Crystal  Symmetry  Theory  Density [g/cm³]  Cohesive energy [eV/atom]  States at Fermi level [per eV per atom]
rhombohedral H5La5NaS4  R3m  r2SCAN  4.71  4.49  0.142